Simulation summary

Formula & Space group & Theory & Result \\
\hline
Am3TaO6 & P2_1/c & DFT (r2SCAN) & site moments (Ta) 0.07 μB \\
NaCu3MnS4 & P-43m & DFT (r2SCAN) & site moments (Cu) -0.09 μB; site moments (Mn) 3.08 μB; site moments (S) -0.04 μB \\